First-principles data

[r²SCAN] Pd5Al2Si (Pbam): imaginary part of the interband dielectric function at 0.5 eV = 101, imaginary part of the interband dielectric function at 0.75 eV = 61, imaginary part of the interband dielectric function at 1 eV = 39, imaginary part of the interband dielectric function at 1.25 eV = 25, imaginary part of the interband dielectric function at 1.5 eV = 14, imaginary part of the interband dielectric function at 2 eV = 12
[r²SCAN] La₂IrCuGe₄ (Amm2, no. 38): imaginary part of the interband dielectric function at 3 eV = 13, imaginary part of the interband dielectric function at 5 eV = 9.5
[r²SCAN] Ru₂RhPt (P4mm, no. 99): imaginary part of the interband dielectric function at 0.5 eV = 185, imaginary part of the interband dielectric function at 0.75 eV = 108, imaginary part of the interband dielectric function at 1 eV = 84, imaginary part of the interband dielectric function at 1.25 eV = 71, imaginary part of the interband dielectric function at 1.5 eV = 53, imaginary part of the interband dielectric function at 2 eV = 36
[r²SCAN] MgHfAu₂ (Fm3̄m, no. 225): imaginary part of the interband dielectric function at 3 eV = 8.0, imaginary part of the interband dielectric function at 5 eV = 6.8
[r²SCAN] YPd₄CuIn₂ (R3̄m, no. 166): imaginary part of the interband dielectric function at 3 eV = 10, imaginary part of the interband dielectric function at 5 eV = 5.0
[r²SCAN] MgFeCoP2 (I-4m2): imaginary part of the interband dielectric function at 0.5 eV = 12, imaginary part of the interband dielectric function at 0.75 eV = 26, imaginary part of the interband dielectric function at 1 eV = 33, imaginary part of the interband dielectric function at 1.25 eV = 21, imaginary part of the interband dielectric function at 1.5 eV = 19, imaginary part of the interband dielectric function at 2 eV = 17
[r²SCAN] ScTiB₃ (Cmcm, no. 63): imaginary part of the interband dielectric function at 0.5 eV = 34, imaginary part of the interband dielectric function at 0.75 eV = 24, imaginary part of the interband dielectric function at 1 eV = 15, imaginary part of the interband dielectric function at 1.25 eV = 12, imaginary part of the interband dielectric function at 1.5 eV = 11, imaginary part of the interband dielectric function at 2 eV = 15
[r²SCAN] ScMg6Zn6 (Immm): imaginary part of the interband dielectric function at 3 eV = 11, imaginary part of the interband dielectric function at 5 eV = 2.3
[r²SCAN] Th6CoTl2 (P-62m): imaginary part of the interband dielectric function at 0.5 eV = 123, imaginary part of the interband dielectric function at 0.75 eV = 77, imaginary part of the interband dielectric function at 1 eV = 54, imaginary part of the interband dielectric function at 1.25 eV = 50, imaginary part of the interband dielectric function at 1.5 eV = 42, imaginary part of the interband dielectric function at 2 eV = 27
[r²SCAN] SrCaPt (Pnma, no. 62): imaginary part of the interband dielectric function at 3 eV = 4.7, imaginary part of the interband dielectric function at 5 eV = 6.0
[r2SCAN+rVV10] SrCa2ScSe4 (P2/m): imaginary part of the interband dielectric function at 3 eV = 0.18, imaginary part of the interband dielectric function at 5 eV = 6.3
[r²SCAN] IrGa3 (Cmcm): imaginary part of the interband dielectric function at 3 eV = 20, imaginary part of the interband dielectric function at 5 eV = 12